Simulation summary

We ran rev-vdW-DF2 on the reaction Al(CH3CH(CH2)CH3)3* + Co(tmeda)Cl2* → Al(CH3CH(CH2)CH3)3Cl* + Co(tmeda)Cl* on Al/Co-terminated CoAl(110) (tmeda: tetramethylethylenediamine) (remark: this method puts whole depositions too far uphill) and found that its reaction energy with each species adsorbed separately is -0.41 eV.

We ran unimolecular rate theory on ωB97M(2)//PBE0-D3(BJ) on gaseous Hf(CH3O)(MeCp)2(CH3) (partial pressure 10 Pa in 100 Pa of N2) (remark: the same calculation in ωB97M-V missed its lab check on main-group rates) and found that its log10 of the summed rate of all one-step unimolecular decomposition pathways in s⁻¹ at 100 °C is -10.2, its log10 of the summed rate of all one-step unimolecular decomposition pathways in s⁻¹ at 200 °C is -5.5, its log10 of the summed rate of all one-step unimolecular decomposition pathways in s⁻¹ at 300 °C is -2.4, its log10 of the summed rate of all one-step unimolecular decomposition pathways in s⁻¹ at 400 °C is -0.2 and its temperature at which the total single-step unimolecular decomposition rate constant reaches 0.01 s⁻¹ is 315 °C.

We ran ωB97M-V/SMD//B3LYP-D4 on the second transition state in the aqueous cleavage of the In-O bond of In(OH)2(H2O)-OIn(OH)2(H2O) (a cluster model of In2O3) by HF with H3O⁺ (3 further explicit waters, etchant at 1 mol/L, its parts already together, a path on which the metal first binds the new group; at this point: In-O breaks and H transfer) and found that its Wiberg bond order between the central In and the leaving O is 0.08, its q_IAO(central In) is 1.69 e and its partial charge on the leaving oxygen from intrinsic atomic orbital analysis is -0.91 e.

When the gas-phase ion-pair formation e⁻ + CuF2 → CuF⁺ + F⁻ + e⁻ is calculated with ωB97M-V//ωB97X-D3(BJ) (remark: not checked against measurements), the thermodynamic threshold (T = 0 K) is 10.77 eV.

We ran r²SCAN+rVV10 on lone sodium atom on a free-standing one-layer 1T-HfS2 membrane with two S vacancies, one in each face and as near each other as possible (initial adsorption site, periodic layer of 46 atoms per supercell) and found that its top filled electronic level, measured from the vacuum level on the side where the atom sits is -4.35 eV and its absolute LUMO level on the vacuum scale, atom side is -4.23 eV.

When a surface Cu atom (bonded to 2 H and 9 Cu; 0.1 Å above the adsorbate-free surface's top heavy atom) beside the adsorbed product of the step H2 → H* + H* (H2 dissociates at a bond to H) on pristine Cu(111) (adsorbate coverage of 1.14 per nm²) is calculated with r²SCAN ΔSCF on r²SCAN+rVV10 geometries (remark: the product may have lower forms), the Cu 2p3/2 core-electron binding energy (CEBE) from EF on a scale anchored to one measured line is 932.86 eV, the Cu 2p3/2 relative binding energy (substrate line set to zero) is 0.06 eV, the Cu 2p3/2 XPS shift due to initial-state effects, measured from the substrate's own peak is 0.08 eV and the relaxation contribution to the Cu 2p3/2 chemical shift with respect to the substrate peak is -0.02 eV.

We ran PBEsol at r²SCAN's lattice on a pair made of C on the Si site and interstitial Li in low quartz (silicon dioxide) (charge +1, C2 symmetry, local vibrational mode: the 3rd highest of 3, in a phonon gap) (remark: its lab check passed, but had no case like this) and found that its harmonic vibrational frequency is 932 cm-1.

We ran r²SCAN+rVV10 on the GaN(10-10) surface bearing one NH2 per topmost Ga and one H per topmost N plus adsorbed atomic oxygen (coverage 1.01 per nm², reacted: NOH2 (with NH2 from the surface, on Ga)) (remark: not checked against measurements; other products may be lower) and found that its adsorption energy of the reacted state relative to the gas-phase molecule (negative if exothermic) is -3.29 eV.

When gaseous MoO2H2 (name: dihydridodioxomolybdenum) is calculated with ωB97X-D3(BJ), the center–ligand internuclear distance R(Mo–O) is 1.659 Å, the center–ligand internuclear distance R(Mo–H) is 1.716 Å, the H–Mo–H interatomic angle is 119 deg, the H–Mo–O valence angle is 107 deg and the O–Mo–O interatomic angle is 109 deg.

We ran PBEsol on HSE06 geometries on a pair made of F on the O site and a vacancy on the O sublattice in monoclinic hafnium zirconate [Pc, #7] (polar orthorhombic phase, Hf and Zr in alternate (001) planes, charge 0, spin 1/2, on the O site with 2 Hf and 1 Zr at a mean 2.11 Å and the O site with 2 Hf and 2 Zr at a mean 2.19 Å, about C1 symmetry, nucleus: Hf with 5 O at 2.09 to 2.22 Å and 1 F at 2.19 Å, 3.21 Å from the atom with the most spin) (remark: hardly checked against measurements for such a metal; the orbital term is left out, and may be large; the isotropic part lacks core polarization) and found that its A_iso(¹⁷⁷Hf) is -9.19 MHz and its dipolar ¹⁷⁷Hf hyperfine coupling constant T (A∥ = a_iso + 2T) is 5.42 MHz.

We ran transition-state theory with Eckart tunneling on ωB97M-V//ωB97X-D3(BJ) on the metathesis reaction SnCl4 + BH3 → SnHCl3 + BH2Cl in the gas phase (remark: not checked against measurements; overstated, as the saddle lies below the reactants) and found that its log₁₀ of the second-order rate constant (cm³ molecule⁻¹ s⁻¹) in the infinite-pressure limit at 100 °C is -13.9, its log₁₀ of the second-order rate constant (cm³ molecule⁻¹ s⁻¹) in the infinite-pressure limit at 200 °C is -13.6, its log₁₀ of the second-order rate constant (cm³ molecule⁻¹ s⁻¹) in the infinite-pressure limit at 300 °C is -13.4 and its log₁₀ of the second-order rate constant (cm³ molecule⁻¹ s⁻¹) in the infinite-pressure limit at 400 °C is -13.3.

When the reaction IrH(CO)4(g) + 4 O3(g) → Ir(s) + 4 CO2(g) + 1/2 H2(g) + 4 O2(g) is calculated with ωB97M-V with measured sublimation enthalpies (remark: this method missed its lab check), the enthalpy of reaction at 298 K is -17.62 eV.